Simulation summary

Within r²SCAN+rVV10, a surface Cu atom (bonded to 9 Cu, and to C and Al of the adsorbate; 0.2 Å above the adsorbate-free surface's top heavy atom) beside intact adsorbed AlMe3 on bare Cu(111) surface (coverage 1.14 × 10¹⁴ cm⁻²) is found to have a min. Cu-Cu bond distance of 2.55 Å, a longest Cu-Cu bond distance of 2.66 Å, a r(Cu_surf–C_ads) of 2.18 Å and a r(Cu_surf–Al_ads) of 2.52 Å.